At the rev-vdW-DF2 level, Ru(hfac)2(CO)2 adsorbed on Ru(0001) precovered with 5.0 O per nm² (1.59 nm² cell, hfac: hexafluoroacetylacetonate) shows a minimum Ru-Ru bond length between adsorbate and surface of 2.93 Å, a shortest C-Ru distance (adsorbate C, surface Ru) of 1.93 Å, a shortest O-Ru distance (adsorbate O, surface Ru) of 2.07 Å, a shortest F-Ru distance (adsorbate F, surface Ru) of 2.37 Å, a longest intra-adsorbate Ru-C bond length of 2.12 Å and a longest intra-adsorbate C-O bond length of 1.40 Å.